crystal	symmetry	system	method	result
intermetallic FeCo$_4$Ni$_8$	C2/m, no. 12	P = 8 GPa	GGA-PBEsol	spin polarisation near the Fermi level -59.21 %; largest spin moment on one atom 2.586 μB
Rb2PbI4	C2/m	-	mTASK	electron effective mass 0.65 electron masses
intermetallic LaRuPb	P4/nmm, no. 129	fixed LaRuGe cell	HSE	density of states within about 0.2 eV of the Fermi level 0.754 states/eV per atom
intermetallic PtNi$_8$	I4/mmm, no. 139	spin-unpolarized	HSE	density of states within about 0.4 eV of the Fermi level 0.989 states/eV per atom